With r2SCAN+U shifted to the HSE06 gap, we obtain for orthorhombic AlNi2YSr2O7 (Ima2, #46) an onset of direct absorption at 1 per μm of 3.78 eV, a calculated onset above band gap of 1.01 eV, an onset of direct absorption at 10 per μm of 4.80 eV, a direct absorption at 589 nm of 0.00 per μm and an efficiency of an ideal solar cell 0.5 μm thick by direct absorption of 0.7 %.

Calculations on orthorhombic Nb2Ti3B6 (Cmmm, #65) with DFT (r2SCAN) yield a unscreened plasma energy of free electrons of 4.12 eV, a least unscreened plasma energy over polarisations of 3.03 eV, a lowest plasmon of 21.89 eV, a sunlight absorbed by an opaque piece of 46 %, a daylight through a 10 nm film of 24 % and a width of hyperbolic range of 0.00 eV.

Calculations on orthorhombic Zn3AgHf2 (Fmmm, #69) with DFT (r2SCAN) yield a daylight through a 10 nm film of 28 %, a width of hyperbolic range of 0.00 eV and a mean interband ε2 from 800 to 2500 nm of 17.

Calculations on cubic FeYb2S4 (Fd-3m, #227) with DFT (r2SCAN) yield a plasma frequency of 0.28 eV, a rms Fermi velocity of 0.29 ×10⁵ m/s, a resistivity times mean free path of 249 ×10⁻¹⁶ Ω m² and a spin polarisation of current of -100 %.

With DFT (r2SCAN), we obtain for hexagonal CuMgGd (P-62m, #189) a mean Bader charge (Gd) of 1.23 e, a mean Bader charge (Mg) of 1.22 e and a mean Bader charge (Cu) of -2.45 e.

Calculations on monoclinic PaCr2RbO8 (C2/m, #12) with r2SCAN shifted to the HSE06 gap yield a refractive index at 589 nm (along b) of 2.10, a refractive index at 589 nm (nearly perpendicular to the ab plane) of 2.12 and a refractive index at 589 nm (at 8° from a) of 2.26.

Calculations on tetragonal Pd3SrP (P4/nmm, #129) with DFT (r2SCAN) yield a calculated band gap of 0.00 eV.

Calculations on orthorhombic SnSiP (Cmcm, #63) with r2SCAN+rVV10 yield a states at the Fermi level of 0.16 per eV per atom.

With DFT (r2SCAN), we obtain for orthorhombic InIr2La2 (Immm, #71) a resistivity times mean free path along worst axis of 27.1 ×10⁻¹⁶ Ω m².

With DFT (r2SCAN), we obtain for orthorhombic Mo3Sc2Ge4 (Pnma, #62) a states at the Fermi level of 0.34 per eV per atom.

Calculations on NaIn (Fd-3m) with DFT (r2SCAN) yield a mean Bader basin volume (Na) of 10.2 Å³ and a mean Bader basin volume (In) of 38.9 Å³.

With DFT (r2SCAN), we obtain for orthorhombic Sn4Au4Sr3 (Immm, #71) a width of hyperbolic range of 0.00 eV and a mean interband ε2 from 800 to 2500 nm of 31.